Calculated properties

Within rev-vdW-DF2//r2SCAN+rVV10, the reaction SiH3* → SiH2* + H* (decomposition of an adsorbed fragment; the group's H moves to a surface Ge atom that is three or more bonds from its site, and its Si atom bonds to a surface Ge atom that is two bonds from its site) at the two atoms of one dimer (Ge-SiH3 and Ge-H) on otherwise clean Si(001)-2×1, with its top layer of Ge (2.36 nm² cell) (remark: not checked against measurements) is found to have a reaction energy (to the product, at the best site found) of -0.13 eV.
The reaction [CH3S]* + MoCl5 → Cl* + [CH3S]MoCl4 at a full inhibitor layer of methanethiol (bound by MeSH → CH3S* + ½ H2; 8.1 per nm²), less one molecule per cell, on bare W(110) (1.48 nm² cell) was studied in optB88-vdW//r2SCAN+rVV10 (remark: not checked against measurements; the reference layer relaxed to a lower form), where its reaction energy (from the separated reactants to the separated products) equals -0.37 eV.
Within optB88-vdW//rev-vdW-DF2, SiIN(C(CH3)(NCH(CH3)2))(CH(CH3)2)* → iPr-amd* + SiI* on the Co/Si-terminated CoSi(100) surface (iPr-amd: N,N'-diisopropylacetamidinate) (remark: not checked against measurements) is found to have a reaction energy (each species adsorbed separately) of -0.52 eV.
Within HSE06-D3(BJ)//r2SCAN+rVV10, the reaction Hf(NMe2)4 → Hf(NMe2)3* + NMe2* (dissociative adsorption) on uncovered monoclinic HfO2(-111) (1.31 nm² cell) (remark: not checked against measurements; other bonds change too) is found to have a reaction energy (from the separated reactants to the product) of -3.28 eV.
Within rev-vdW-DF2//r2SCAN+rVV10, the reaction MoO2Cl2 → MoOCl2* + O* on clean Co(0001) (0.84 nm² cell) (remark: not checked against measurements; the product is barely a minimum) is found to have a reaction energy (from the separated reactants to the adsorbed products) of -1.59 eV.
Within rev-vdW-DF2, CH3CH2CHC* → CH3CHCHC* + H* on the Si-terminated C54-TiSi2(111) surface (remark: not checked against measurements) is found to have a reaction energy (each species adsorbed separately) of 0.27 eV.
Within RPBE//rev-vdW-DF2, the loss of one H atom from adsorbed AlHI to the Al/Ni-terminated NiAl(110) surface, leaving AlI* and H* (remark: this method puts whole depositions too far uphill) is found to have a reaction energy (each species adsorbed separately) of -0.15 eV.
The reaction [C2H2N3]* + HfCl4 → Cl* + [C2H2N3]HfCl3* at a full inhibitor layer of 1,2,4-triazole (bound by triazole → C2H2N3* + ½ H2; 5.4 per nm²) on clean Cu(111) (1.48 nm² cell) was studied in optB88-vdW//r2SCAN+rVV10 (remark: not checked against measurements), where its reaction energy (from the separated reactants to the adsorbed products) equals -1.05 eV.
the reaction Ti(N(CH3)2)2NCl* → Ti(N(CH3)2)2Cl* + N* on N/Ti-terminated TiN(100) was studied in r2SCAN+rVV10//rev-vdW-DF2 (remark: this method puts whole depositions too far uphill), where its reaction energy (each species adsorbed separately) equals 3.07 eV.
Within rev-vdW-DF2, AlH2(N(CH3)3)(ads) → AlH(N(CH3)3)(ads) + H(ads) on IrAl(110) (Al/Ir-terminated) (remark: this method puts whole depositions too far uphill; a bond is so stretched that an adsorbate may be little more than its pieces) is found to have a reaction energy (each species adsorbed separately) of -0.18 eV.
the loss of one H atom from adsorbed CH3C(O)CHC(CH2)O to the Ru(10-15) surface, leaving CH2C(O)CHC(CH2)O* and H* was studied in rev-vdW-DF2 (remark: not checked against measurements), where its reaction energy (each species adsorbed separately) equals -0.69 eV.
CH2CCH2* + O* -> CH2CCH* + OH* on Mo (111) was studied in r2SCAN+rVV10//rev-vdW-DF2 (remark: not checked against measurements), where its reaction energy (each species adsorbed separately) equals -0.26 eV.
the reaction Ti(CH3CH(CH3)O)4* + H* → Ti(CH3CH(CH3)O)3* + CH3CH(CH3)OH* on Al-terminated γ-TiAl(110) was studied in r2SCAN+rVV10//rev-vdW-DF2 (remark: this method puts whole depositions too far uphill; the slab's lower magnetic state isn't used), where its reaction energy (each species adsorbed separately) equals 1.54 eV.
Within r2SCAN+rVV10, the reaction O-H* + SiPh(OMe)3 → O-SiPh(OMe)2* + MeOH (SiPh(OMe)3 = trimethoxy(phenyl)silane) on methylated amorphous SiO2 with 2.8 × 10¹⁴ Si-CH3/cm² and 1.4 × 10¹⁴ OH/cm² (SiOCH model) (1.45 nm² cell) (remark: not checked against measurements; one patch of a glass that a learned potential made; the slab may have a lower form) is found to have a reaction energy (from the separated reactants to the adsorbed products) of -1.01 eV, a reaction energy (from the separated reactants to the separated products) of -0.57 eV, a reaction energy (from the separated reactants to the separated products, with the surface annealed) of -0.73 eV and a desorption energy of the gaseous product of 0.44 eV.
the reaction P2* → 2 P* on Ni-terminated δ-Ni2Si(100) (axes b < a < c) was studied in RPBE//rev-vdW-DF2 (remark: not checked against measurements; the surface itself rearranges), where its reaction energy (each species adsorbed separately) equals -0.84 eV.
The reaction Si-C + H2 → Si-H + H-C of one molecule with one Si-C bond in amorphous Si40O40N18C10H14 cell representing SiOCN with 11 at.% H (at one 1.98 Å bond picked for a low product, with the attacked Si bonded to 3 O and 1 C, and the leaving C to 2 H and 2 Si at angles of 101°, 102° and 140° to the bond) was studied in r2SCAN+rVV10 (remark: this method missed its lab check on reaction energies; the glass is a bond-switching model), where its reaction energy (from the free gas and the empty glass, negative if favourable) equals -2.11 eV.
the reaction ZrI4* → ZrI3* + I* on Si-terminated ZrSi2(021) (axes c < a < b) was studied in RPBE//rev-vdW-DF2 (remark: this method puts whole depositions too far uphill), where its reaction energy (each species adsorbed separately) equals -0.63 eV.
the loss of one H atom from adsorbed COH to the Al/Rh-terminated RhAl(110) surface, leaving CO* and H* was studied in RPBE//rev-vdW-DF2 (remark: not checked against measurements), where its reaction energy (each species adsorbed separately) equals -1.59 eV.
Within optB88-vdW//rev-vdW-DF2, the reaction Zn(C2H5)(acac)* → Zn(acac)* + C2H5* on Rh(111) (acac: acetylacetonate) (remark: this method puts whole depositions too far uphill) is found to have a reaction energy (each species adsorbed separately) of -0.17 eV.
NH3* decomposition to NH2* + H* over Ir(111) in the presence of coadsorbed ethylcyclopentadienyl (EtCp) at 1.9 nm⁻² (1.61 nm² cell) was studied in r2SCAN+rVV10//rev-vdW-DF2 (remark: not checked against measurements), where its reaction energy (each species adsorbed separately) equals 0.34 eV.
The reaction Cl* + H* → HCl(g) (recombinative desorption) at neighbouring atoms of two dimers in one row (Si-Cl and Si-H) on otherwise clean Si(001)-2×1 with its in-plane lattice constant strained by +3.0% (2.51 nm² cell) was studied in RPBE//r2SCAN+rVV10 (remark: not checked against measurements; a bare dimer is flat rather than buckled in some state; on this stretched face a flat dimer may be lower), where its reaction energy (to the separated products) equals 2.32 eV, its reaction energy (to the adsorbed products, before desorption) equals 2.17 eV and its desorption energy of the gaseous product equals 0.15 eV.
Within HSE06-D3(BJ)//r2SCAN+rVV10, the reaction [C2H3O2]* + Mo(C6H6)2 → [C2H3O2]Mo(C6H6)* + C6H6 at a full inhibitor layer of acetic acid (bound by AcOH + OH* → C2H3O2* + H2O; 5.4 per nm²), less one molecule per cell, on amorphous Al2O3 surface bearing 7.2 OH groups per nm² (1.11 nm² cell) (remark: not checked against measurements; a structure isn't fully relaxed; one patch of a glass that a learned potential made; the reference layer relaxed to a lower form; the slab has a lower form) is found to have a reaction energy (from the separated reactants to the separated products) of 1.23 eV.
The reaction OH* + CF3COOH → O2CCF3* + H2O (surface group's replacement) on hydroxylated wurtzite ZnO(0001), with 5.6 bridging OH per nm² (1.08 nm² cell) was studied in rev-vdW-DF2//r2SCAN+rVV10 (remark: not checked against measurements; the polar slab has an unscreened field; the product isn't quite the equation's), where its reaction energy (from the separated reactants to the separated products) equals -1.06 eV, its reaction energy (from the separated reactants to the adsorbed products, before desorption) equals -1.96 eV and its desorption energy of the gaseous product equals 0.90 eV.
Mo(NH2)Cl4* decomposition to Mo(NH)Cl4* + H* over Mo/N-terminated β-Mo2N(001) was studied in r2SCAN+rVV10//rev-vdW-DF2 (remark: this method puts whole depositions too far uphill; may include the slab's own magnetism), where its reaction energy (each species adsorbed separately) equals 0.33 eV.